DFT results

## LaNiGeSi (Cmcm)
r2SCAN results
resistivity times mean free path along worst axis: 23.4 ×10⁻¹⁶ Ω m²